formula & symmetry & method & ΔHf [eV per atom] \\
\hline
Ba3In & P63/m & r2SCAN & -0.36 \\